DFT results

1. Mg1 Se2 Te2 Zn3 (P3m1, No. 156): B3LYP calculated VBM–CBM gap 1.96 eV
2. C6 F1 I2 N3 O6 (C2, No. 5), -2% [001] uniaxial strain: rVV10 calculated minimum vertical band gap 1.759 eV
3. intermetallic Ru2Ir9Co (P4/mmm, No. 123), +0.5% biaxial strain parallel to (100): SevenNet-l3i5 (machine-learned potential) volume 14.2 Å3/atom
4. beryllium copper lead sulfide (BeCu2PbS4) (I-42m, No. 121): HSE06 calculated VBM–CBM gap 0.00 eV
5. V4Mo3Ir2 (P-3m1), at 8 GPa: PET-OMat-S (machine-learned potential) volume 13.9 Å3/atom
6. tantalum vanadium nitride (Ta5V3N6) (C2/m, No. 12): r2SCAN electronic DOS in a window of about ±0.4 eV centered on the Fermi energy 0.415 states/eV per atom, VRH shear modulus G 167.3 GPa, Hill-averaged Young's modulus 426.4 GPa, Poisson's ratio (Hill) 0.274, longitudinal acoustic velocity (polycrystalline average) 6.580 km s⁻¹, transverse elastic wave velocity in the polycrystal 3.669 km s⁻¹
7. cobalt titanium sulfide (CoTi2S4) (C2/m, No. 12): WC calculated VBM–CBM gap 0.00 eV
8. ZnTiO3 (zinc metatitanate) (Pnma, No. 62), fixed CdTiO3 cell: HSE06 median energy of optical transitions 6.767 eV
9. C10H8As3O6Nb (C2, No. 5): rVV10 volume 13.6 Å3/atom
10. intermetallic Ru2Pt2Ni5 (C2/m, No. 12): r2SCAN calculated VBM–CBM gap 0.00 eV
11. C4 Ge1 Ta2 Ti1 (R3m, No. 160): PET-OMAD-S (machine-learned potential) (remark: without LO-TO splitting) highest-frequency Γ mode without LO–TO splitting 707 cm^-1
12. Nb3Au (Pm-3n), -3.6% biaxial strain in the (001) plane, other dimensions held: r2SCAN average nearest-neighbor distance 2.598 angstrom, distance from gold to the closest atom in its first coordination shell 2.816 angstrom, longest Au–X distance (X = first-shell neighbor) 2.888 angstrom
13. yttrium aluminum sulfide (Y4AlS3) (I4/mmm, No. 139): HSEsol calculated VBM–CBM gap 0.00 eV
14. C5 Cl8 F4 N2 O1 (C2/c, No. 15): r²SCAN+rVV10 formation energy -0.20 eV atom⁻¹
15. Ag1 Ga3 La2 Pd3 Pt1 (Cm, No. 8): PBEsol distance from platinum to the closest atom in its first coordination shell 2.502 angstrom, longest Pt–X distance (X = first-shell neighbor) 3.081 angstrom
16. sodium tin oxide (Na2Sn2O5) (C2/m, No. 12): PBEsol formation energy -1.56 eV atom⁻¹